Simulation summary

When a Mo-on-Ta substitution in Ta2VC3 (tantalum vanadium carbide) [C2/m] (1 out of 10) is calculated with MACE-MPA-0 (machine-learned potential), the ΔE_sub is 1.26 eV. When a Hg-on-In substitution (site 1 of 2) in In2Ga2AlAs5 (indium gallium aluminum arsenide) [Cm] (1 out of 6) is calculated with DFT-LDA (remark: doubtful: it includes the strain energy of another functional's geometry), the ΔE_sub is 0.98 eV. When a Ca-on-Sr substitution in Sr2TiNbO6 (strontium titanium niobium oxide) [I4/m] (1 out of 6) is calculated with SCAN (remark: doubtful: it includes the strain energy of another functional's geometry), the ΔE_sub is 0.38 eV. When N substituting for O (4-fold site) in HfZr2TiO8 [Fmm2] (1 in 16) is calculated with r2SCAN meta-GGA, the ΔE_sub is 5.46 eV. We ran DFT (PBE) on a Na-on-Sn substitution in SnPb2Se2Te [C2/m] (1 out of 5) (remark: doubtful) and found that its ΔE_sub is -0.94 eV. We ran PBE+D3(BJ) on In substituting for Ge in Cd2SnGeO6 [R3] (1 in 4) (remark: doubtful: it includes the strain energy of another functional's geometry) and found that its ΔE_sub is 1.77 eV. When a Pb-on-Ag substitution (site 2 of 2) in Ag3Cu3N2 (silver copper nitride) [P-4m2] (1 out of 12) is calculated with SevenNet-0 (machine-learned potential), the ΔE_sub is 0.25 eV. When a Pb-on-Al substitution in In3AlP4 (indium aluminum phosphide) [P-42m] (-2.4% biaxial strain in the (001) plane, 1/4 doping) is calculated with BLYP (remark: doubtful: it includes the strain energy of another functional's geometry), the ΔE_sub is 2.87 eV. We ran r2SCAN+rVV10 on a Zn-on-Ir substitution in RuIr2NiSi8 (ruthenium iridium nickel silicide) [Cmmm] (1 out of 4) and found that its ΔE_sub is 2.56 eV. When a Sb-on-Te substitution (next to 1 Cd and 3 Mg) in CdMgTe2 (cadmium magnesium telluride) [P3m1] (1 out of 18) is calculated with MACE-MPA-0 (machine-learned potential), the ΔE_sub is 1.40 eV. We ran DFT-LDA on a Sb-on-S substitution (site 1 of 3) in Ta2PdS6 (tantalum palladium sulfide) [C2/m] (1 out of 18) (remark: doubtful: it includes the strain energy of another functional's geometry) and found that its ΔE_sub is 2.22 eV. When an Au-on-Zn substitution in zinc-blende ZnO (1 out of 16) is calculated with DFT-LDA (remark: doubtful: it includes the strain energy of another functional's geometry), the ΔE_sub is 4.94 eV.